Computed values

At the MACE-MPA-0+D3(BJ) (machine-learned potential) level, cubic Cs3Sb (cesium antimonide) (space group Fm-3m, No. 225) (at 2 GPa) shows a volume of 40.3 Å³/atom.